Computed values

With optB88-vdW, we obtain for an antimony substitutional on arsenic in AsB2InP2 in P3m1 (1 out of 4) a N(E) within ~0.4 eV of EF of 0.145 states/eV per atom. Calculations on a neutral missing hafnium atom (next to 3 C and 3 N) in C2Hf2NTa in P3m1 (cell size N_atoms = 54) with hybrid DFT (HSE06) yield a N(E) within ~0.4 eV of EF of 0.178 states/eV per atom. With PET-MAD-S 1.6 (machine-learned potential), we obtain for a neutral Nb-on-Zr antisite (site 3 of 3) in Zr6NbMoC8 in C2/m (48-atom cell, from the pure elements) an E_form of 0.58 eV. With DFT (r2SCAN), we obtain for CSi3 in P-6m2 a theoretical bandgap energy of 0.00 eV.